Calculated properties

Formula & Symmetry & System & Method & Remark & Formation energy from the elements [eV atom⁻¹] \\
\hline
Ti$_2$TaAlC$_2$ & P6$_3$/mmc & - & PET-OMat-S (machine-learned potential) & - & -0.78 \\
InGaTe$_2$ & - & ultrathin sheet & PBE+D3(BJ) & doubtful: it includes the strain energy of another functional's geometry & -0.19 \\
Sc$_8$AlGaN$_{10}$ & R$\bar{3}$m & - & PBE & - & -1.61 \\
CdCuAl$_2$ & P$\bar{3}$m1 & - & PET-MAD-S 1.6 (machine-learned potential) & - & 0.04 \\